{"compound": "trigonal cadmium bromide (CdBr₂)", "space_group": "P-3m1", "experiment": "CdBr2 (R-3m): band gap = 4.5 eV", "method": "an optimally tuned hybrid with spin-orbit coupling", "calculated bandgap energy [eV]": 5.43}
{"compound": "KLiS2O7", "space_group": "C2", "method": "HSE06", "calculated bandgap energy [eV]": 7.53}
{"compound": "tetragonal LiLaOSe", "space_group": "P4/nmm", "method": "r²SCANh", "calculated bandgap energy [eV]": 3.88}
{"compound": "orthorhombic sodium hydroxide (NaOH)", "space_group": "Pbcm", "method": "r²SCAN+rVV10", "calculated bandgap energy [eV]": 4.33}
{"compound": "CsCr2F6", "space_group": "C2", "method": "r²SCAN+U", "calculated bandgap energy [eV]": 1.52}
{"compound": "tetragonal Rb₂TlNbSe₄", "space_group": "I-42m", "method": "HSE06", "calculated bandgap energy [eV]": 2.48}
{"compound": "hexagonal lutetium iodide (LuI₃)", "space_group": "P6₃/mmc", "experiment": "LuI3 (R-3): band gap = 4.2 eV", "method": "HSE06+D3", "calculated bandgap energy [eV]": 2.55}
{"compound": "rhombohedral tin thiohypodiphosphate (Sn₂P₂S₆)", "space_group": "R-3", "method": "G0W0 with spin-orbit coupling", "calculated bandgap energy [eV]": 2.37}
{"compound": "triclinic Ac₄Cu₃TeO₁₂", "space_group": "P-1", "method": "r2SCAN", "calculated bandgap energy [eV]": 0.18}
{"compound": "trigonal Ga₂HfSe₄", "space_group": "P-3m1", "method": "HSE06", "calculated bandgap energy [eV]": 1.07}
{"compound": "tetragonal Zr₂TaTe₂", "space_group": "I4/mmm", "method": "r²SCAN+rVV10", "calculated bandgap energy [eV]": 0.00}
{"compound": "tetragonal LiBa₂CuN₂", "space_group": "P4₂/mnm", "method": "r2SCAN", "calculated bandgap energy [eV]": 0.00}
{"compound": "monoclinic MnNpF₆", "space_group": "P2₁/m", "method": "r2SCAN", "calculated bandgap energy [eV]": 1.18}
{"compound": "alpha-LiSiON", "method": "PBE", "calculated bandgap energy [eV]": 5.29}
{"compound": "monoclinic LiBPO₄F", "space_group": "Cc", "method": "HSE06", "calculated bandgap energy [eV]": 8.51}
{"compound": "orthorhombic SrLaNiO₄", "space_group": "Cmcm", "method": "r2SCAN", "calculated bandgap energy [eV]": 0.32}